Calculated properties

## Zn₉Hf₂Sc [C2/m, #12], substitutional gallium on the zinc site (site 2 of 3), 1 in every 27 substituted
DFT-r2SCAN results
density of electronic states g(E) within roughly 0.4 eV on either side of the Fermi level: 0.574 states/eV per atom

## NiMn₅ [P6̄2m, #189], substitutional aluminum on the nickel site, x_Al = 16.7%
HSE12s results
remark: doubtful: the cells may differ in a second way, such as a distortion that only some of them made, so their differences needn't come from the stated change
density of electronic states g(E) within roughly 0.4 eV on either side of the Fermi level: 0.607 states/eV per atom